Computed values

1. TaMoSiN (R3m), at 1.5 GPa: SCAN density of states N(E) averaged over approximately EF ± 0.2 eV 0.451 states/eV per atom, average vF 3.877 10⁵ m/s
2. monoclinic Mo2Nb2Se5S (Pm, #6), +0.8% (001) biaxial strain: DFT-PBE density of states N(E) averaged over approximately EF ± 0.2 eV 0.436 states/eV per atom, strain-induced change in total energy 0.682 meV/atom, ⟨σ∥⟩ (tension positive) 0.866 GPa
3. hexagonal AlInTi4N2 (P-6m2, #187), +1.2% (11-20) biaxial strain: DFT-PBEsol density of states N(E) averaged over approximately EF ± 0.2 eV 0.496 states/eV per atom, strain-induced change in total energy 3.958 meV/atom, ⟨σ∥⟩ (tension positive) 3.950 GPa
4. orthorhombic TaRuO4 (Cmmm, #65), at 5 GPa: DFT-PBE density of states N(E) averaged over approximately EF ± 0.2 eV 0.636 states/eV per atom, spin polarization near the Fermi level -40.23 %, highest spin magnetic moment among all atomic sites 0.481 μ_B
5. V2NbMo2C5 (I4/mmm): DFT-r2SCAN density of states N(E) averaged over approximately EF ± 0.2 eV 0.508 states/eV per atom
6. PdNiZn2 (Pmmm), +3.6% shear strain between [100] and [001]: DFT-PBE density of states N(E) averaged over approximately EF ± 0.2 eV 0.281 states/eV per atom, average vF 7.846 10⁵ m/s, strain-induced change in total energy 2.664 meV/atom, shear component of the stress tensor 1.924 GPa
7. monoclinic PbMgB4C4 (P2/m, #10): DFT-r2SCAN density of states N(E) averaged over approximately EF ± 0.2 eV 0.096 states/eV per atom
8. orthorhombic Nb2TaCN2 (Imm2, #44): DFT-r2SCAN density of states N(E) averaged over approximately EF ± 0.2 eV 0.295 states/eV per atom
9. Ag3Sb (Pmmn): DFT-PBE density of states N(E) averaged over approximately EF ± 0.2 eV 0.252 states/eV per atom
10. trigonal Pb3SiS (P3m1, #156), at 2 GPa: DFT-r2SCAN density of states N(E) averaged over approximately EF ± 0.2 eV 0.394 states/eV per atom
11. HfZrCu2Si4 (P4mm): DFT-PBE density of states N(E) averaged over approximately EF ± 0.2 eV 0.397 states/eV per atom
12. orthorhombic InB3N4 (Pmm2, #25): DFT-r2SCAN density of states N(E) averaged over approximately EF ± 0.2 eV 0.083 states/eV per atom
13. SnVSe3S, nanosheet: DFT-PBEsol density of states N(E) averaged over approximately EF ± 0.2 eV 0.420 states/eV per atom, spin polarization near the Fermi level 24.49 %, highest spin magnetic moment among all atomic sites 0.508 μ_B
14. PbGe9 (R3m): DFT-PBE density of states N(E) averaged over approximately EF ± 0.2 eV 0.098 states/eV per atom
15. orthorhombic AuCoGe2 (Pmn2_1, #31): DFT-PBE density of states N(E) averaged over approximately EF ± 0.2 eV 0.429 states/eV per atom
16. cubic Ag7Li (Fm-3m, #225), [001], [110] shear strain component = +1.5%: DFT-PBE (remark: doubtful: the k-mesh, or the interpolation on it, may be too coarse) density of states N(E) averaged over approximately EF ± 0.2 eV 0.287 states/eV per atom
17. 1T-platinum diselenide, (0001) plane strained biaxially by -2.25%, remaining dimensions unchanged: DFT (LDA) density of states N(E) averaged over approximately EF ± 0.2 eV 0.253 states/eV per atom, average vF 5.118 10⁵ m/s, strain-induced change in total energy 19.01 meV/atom, ⟨σ∥⟩ (tension positive) -6.909 GPa
18. rhombohedral ReNbS2Se2 (R3m, #160), at 1 GPa: PBE+D3(BJ) density of states N(E) averaged over approximately EF ± 0.2 eV 0.550 states/eV per atom
19. cubic In3Sc (Pm-3m, #221), cell parameters taken from LaIn3: DFT-PBEsol (remark: doubtful) density of states N(E) averaged over approximately EF ± 0.2 eV 0.515 states/eV per atom
20. rhombohedral Fe2BiTiO6 (R3, #146), -2.25% [0001] uniaxial strain, lateral dimensions fixed: DFT-PBEsol (remark: not the ground state) density of states N(E) averaged over approximately EF ± 0.2 eV 0.582 states/eV per atom, spin polarization near the Fermi level -95.32 %, highest spin magnetic moment among all atomic sites 3.787 μ_B, strain-induced change in total energy 3.689 meV/atom, uniaxial stress (tension positive) -4.191 GPa
21. Pd5Ni3 (Cmm2): DFT-PBE density of states N(E) averaged over approximately EF ± 0.2 eV 1.624 states/eV per atom, spin polarization near the Fermi level -76.51 %, highest spin magnetic moment among all atomic sites 0.902 μ_B
22. trigonal AlCuNi (P3m1, #156): DFT-PBEsol density of states N(E) averaged over approximately EF ± 0.2 eV 0.532 states/eV per atom, average vF 4.926 10⁵ m/s, modulus of rigidity (Hill average) 58.51 GPa, Young's modulus (Voigt–Reuss–Hill average) 155.4 GPa, C11 230.8 GPa, C12 107.3 GPa
23. monoclinic W7Nb (P2/m, #10): DFT-r2SCAN density of states N(E) averaged over approximately EF ± 0.2 eV 0.379 states/eV per atom
24. B1 zirconium nitride: WC density of states N(E) averaged over approximately EF ± 0.2 eV 0.327 states/eV per atom, average vF 10.33 10⁵ m/s
25. cubic copper dialuminide (Fm-3m, #225), cell parameters taken from AuAl2: DFT-PBEsol density of states N(E) averaged over approximately EF ± 0.2 eV 0.319 states/eV per atom, average vF 10.89 10⁵ m/s
26. zinc-blende Sn0.5Ge0.5: RPBE+SOC (remark: doubtful) density of states N(E) averaged over approximately EF ± 0.2 eV 0.032 states/eV per atom
27. SrVSb2 (I4/mmm): DFT-PBE (remark: not the ground state) density of states N(E) averaged over approximately EF ± 0.2 eV 0.575 states/eV per atom, spin polarization near the Fermi level -19.58 %, highest spin magnetic moment among all atomic sites 0.669 μ_B
28. tetragonal antimony tetroxide (P4_2/mnm, #136): DFT-PBEsol density of states N(E) averaged over approximately EF ± 0.2 eV 0.323 states/eV per atom
29. Ag2CuSn (Pmn21), at 10 GPa: PW91 density of states N(E) averaged over approximately EF ± 0.2 eV 0.233 states/eV per atom
30. PtCuAl3 (P3m1), +1% biaxial strain in the (0001) plane: DFT-PBE density of states N(E) averaged over approximately EF ± 0.2 eV 0.194 states/eV per atom, strain-induced change in total energy 2.420 meV/atom, ⟨σ∥⟩ (tension positive) 2.505 GPa
31. VWS4, nanosheet, biaxial in-plane strain ε = +3%: WC density of states N(E) averaged over approximately EF ± 0.2 eV 0.468 states/eV per atom
32. Heusler AlMn2V (Fm-3m, #225): DFT (LDA) density of states N(E) averaged over approximately EF ± 0.2 eV 0.839 states/eV per atom, average vF 2.301 10⁵ m/s, spin polarization near the Fermi level -57.96 %, highest spin magnetic moment among all atomic sites 1.094 μ_B [experimental value: ordered moment 1.5 μB (L21, for Mn, 298 K, neutron powder diffraction)]